rubidium rhenium chloride (Rb2ReCl6) (#225), (1 1 1) surface, 5.7 Å film
functional: MACE-MPA-0+D3(BJ) (machine-learned potential)
remark: not the ground state
specific surface energy: 0.2 J/m^2